Computed values

Within r2SCAN+rVV10, InSbSe (space group C2/m) is found to have a density of 6.15 g/cm³, an energy above competing phases of 87 meV/atom, a cohesive energy of 3.06 eV/atom and a states at Fermi level of 0.28 per eV per atom. Within r2SCAN+rVV10, BaY2O2 (space group I4/mmm) is found to have a formation energy of -2.53 eV/atom. Fe$_2$Co$_5$Ni$_5$ (space group C2/m) was studied in DFT (r2SCAN), where its largest atomic moment equals 3.02 μB, its magnetisation equals 1.64 T, its size of the spin polarisation at Fermi level equals 62 % and its lead of parallel spins over the best other order equals 80 meV per magnetic atom. Sc4C2Br5 (space group C2/m) was studied in r2SCAN+rVV10, where its formation energy equals -1.49 eV/atom.